rev-vdW-DF2 predicts that the reaction Al(C2H5)2(acac)* → Al(C2H5)(acac)* + C2H5* on Al/Cu-terminated η2-CuAl(001) (axes b < c < a) (acac: acetylacetonate) (remark: this method missed its lab check; the saddle has no imaginary mode on a rigid slab) has an activation barrier relative to the adsorbed reactant of 0.52 eV and an apparent activation barrier, referenced to the gas-phase reactant of -1.77 eV.
LC-ωPBE-D3(BJ)/SMD//B3LYP-D4 predicts that the aqueous cleavage of the Si-O bond of Si(OH)-O at a corner of the cage Si4O6, whose other corners bear H (a cluster model of SiO2) by water (helped by H3PO4) (3 further explicit waters, etchant at 1 mol/L, an alternative to the lowest path found, associative path) (remark: this method missed its lab check) has a Gibbs energy of activation at 25 °C taken as the largest increase from the reactants or any preceding minimum of 68.3 kJ mol⁻¹.